HSEsol predicts that neutral antisite Ni on the Ga sublattice in rhombohedral GaCu2NiSc4 [No. 166] (32-atom simulation cell) has a density of states within about 0.4 eV of the Fermi level of 0.516 states/eV per atom.